First-principles data

At the r2SCAN with HSE06 band edges level, Au in an interstitial position (Au_i) in cubic ordered Ga0.75Al0.25P [P-43m, no. 215] (ordered structure, atoms exchanged with the bulk elements) (remark: a lower state may be missing; not checked against measurements) shows a midgap formation energy of 3.00 eV and a defect charge state q (E_F at midgap) of 1 e.

According to HSE06, a Cr substitutional on Pb (Cr_Pb) in rhombohedral lead zirconate titanate 50/50 (Pb2ZrTiO6) [R3m, no. 160] (site 3a, first shell 9 × O at 2.77 Å on average, μ_i = μ_i(elemental)) (remark: a lower state may be missing; a hybrid suits this metal reservoir poorly; not checked against measurements) has a midgap formation energy of -1.00 eV, a defect charge state q (E_F at midgap) of 0.00 e, an E_form at the VBM (q = +3) of -5.24 eV, an E_form at the VBM (q = +1) of -2.87 eV, an E_form at the VBM (q = 0) of -1.00 eV and an E_form at the VBM (q = -1) of 2.06 eV.

According to HSE06, a Pt substitutional on Cd (Pt_Cd) in cubic ordered Mg0.75Cd0.25Te [P-43m, no. 215] (ordered structure, atoms exchanged with the bulk elements) (remark: a hybrid suits this metal reservoir poorly; not checked against measurements) has a midgap formation energy of 2.22 eV, a defect charge state q (E_F at midgap) of 0.00 e, an E_form at the VBM (q = +1) of 1.65 eV, an E_form at the VBM (q = 0) of 2.22 eV, an E_form at the VBM (q = -1) of 3.77 eV and an E_form at the VBM (q = -2) of 6.16 eV.

At the rev-vdW-DF2 with HSE06 band edges level, Re on Zn's site in MgZn3Se4 [P-43m] (an ordered alloy, with the pure elements as reservoirs) (remark: not checked against measurements) shows a midgap formation energy of 4.55 eV and a defect charge state q (E_F at midgap) of 1 e.

According to r2SCAN+rVV10 with HSE06 band edges, a Sr substitutional on Pb (Sr_Pb) in galena (lead monosulfide) (each chemical potential set to the energy per atom of the pure element) (remark: not checked against measurements) has a midgap formation energy of -3.57 eV and a defect charge state q (E_F at midgap) of 0.00 e.